DFT results

r2SCAN predicts that a (170)-oriented surface of orthorhombic Al2AuTm (Cmcm) has a specific surface energy of 1.45 J/m2.